Simulation summary

Formula & Case & Functional & Remark & Stable charge with the Fermi level at the VBM of Si [e] & Stable charge with the Fermi level at the CBM of Si [e] \\
\hline
Si dangling bond (backed by three Si) near the interface of HfO2/nitrided SiO2 on Si(001) & 0.5 Å into the Si from interface 4, the lower (001) face of Si against SiO2 & HISS & one site in one model; shallow levels aren't counted & 1 & -1 \\
near-interface Si dangling bond with three Si back-bonds at HfO$_{2}$/Si(001) & 0.6 Å into the Si from interface 1, the upper (001) face of Si against HfO2 & DFT-HSE06 & one site in one model; shallow levels aren't counted; a nearby site is lower; a lower state of another sort isn't counted & 1 & -1 \\
near-interface dangling-bond defect on a Si atom bonded to three O atoms, in SiO$_{2}$ on (111) silicon (model 2) & 1.2 Å into the amorphous SiO2 from interface 1 & DFT-HSE06 & one site in one model; shallow levels aren't counted & 1 & 0.00 \\
Si2=N• dangling bond near the Si$_{3}$N$_{4}$/Si(111) interface & 0.8 Å into the amorphous Si3N4 from interface 1 & DFT-HSE06 & one site in one model; shallow levels aren't counted & 0.00 & -1 \\
H interstitial close to the Si(001)/Si$_{4}$O$_{5}$N$_{2}$ interface & 1.3 Å into the Si from interface 1, bonded to 1 Si at charge +1, bonded to 1 Si at charge -1 & DFT-HSE06 & one site in one model; shallow levels aren't counted; includes a wider rearrangement of the stack; its depth differs with its charge & 1 & -1 \\
N on Si's site near the interface of Al2O3 on Si(001) & 3.5 Å into the Si from interface 1, the upper (001) face of Si against Al2O3 & DFT-HSE06 & one site in one model; shallow levels aren't counted; includes a wider rearrangement of the stack & 1 & -1 \\